Simulation summary

formula & system & method & a_iso(¹¹B) [MHz] & axial part b of the boron-11 hyperfine tensor (where A∥ = a + 2b) [MHz] & ¹¹B quadrupolar coupling constant C_Q [MHz] & net unpaired spin inside the atomic Voronoi polyhedron [electrons] \\
\hline
h-BN & (C_B–Vac_N) defect complex, at the measured lattice, charge +1, spin 1/2, about C2v symmetry, nucleus: B with 3 N at 1.44 to 1.50 Å, 2.45 Å from the atom with the most spin, mean of 2 alike & PBEsol on HSE06 geometries & 6.71 & 1.72 & 3.35 & 0.008 \\